| Crystal | Symmetry | Case | Method | Result |
|---|---|---|---|---|
| HfTa3C4 | R-3m | (01-18) face | the study of adsorption in HSE06 (starting from r2SCAN's structures) | oxygen adsorption energy calculated with the HSE06 hybrid functional -0.128 eV |
| rock-salt ThN | Fm-3m | (100) surface | the study of adsorption in HSE06 (starting from r2SCAN's structures) | oxygen adsorption energy calculated with the HSE06 hybrid functional -1.371 eV |
| ScTaN2 | P63/mmc | (10-10) face | the study of adsorption in HSE06 (starting from r2SCAN's structures) | oxygen adsorption energy calculated with the HSE06 hybrid functional -2.656 eV |
| orthorhombic perovskite BaTiO3 | - | (0 1 0) face | the study of adsorption in HSE06 (starting from r2SCAN's structures) | oxygen adsorption energy calculated with the HSE06 hybrid functional 2.99 eV |
| Sc2GeP | Cmcm | (010) surface | the study of adsorption in HSE06 (starting from r2SCAN's structures) | oxygen adsorption energy calculated with the HSE06 hybrid functional -1.35 eV; sulfur adsorption energy calculated with the HSE06 hybrid functional -1.79 eV; ΔΔE_ads(O − S) from HSE06 hybrid DFT 0.437 eV |
| AgCdGaTe3 | C2221 | (3 1 0) face | the study of adsorption in HSE06 (starting from r2SCAN+rVV10's structures) | oxygen adsorption energy calculated with the HSE06 hybrid functional 1.71 eV; sulfur adsorption energy calculated with the HSE06 hybrid functional 0.61 eV; ΔΔE_ads(O − S) from HSE06 hybrid DFT 1.10 eV |
| Sc2RhIn | P4/mmm | (1 1 0) face | the study of adsorption in HSE06 (starting from r2SCAN's structures) | oxygen adsorption energy calculated with the HSE06 hybrid functional -2.578 eV |
| WNiP | P-62m | (11-21) surface | the study of adsorption in HSE06 (starting from r2SCAN's structures) | oxygen adsorption energy calculated with the HSE06 hybrid functional -1.286 eV |